First-principles data

PBEsol predicts that Al3P2As [P3m1] (uniaxial strain ε = +0.5% along [0001]) has a static dielectric constant ε_0 of 10.9.
SCAN predicts that hexagonal tungsten carbide has a density of states N(E) averaged over approximately E_F ± 0.2 eV of 0.137 states/eV per atom.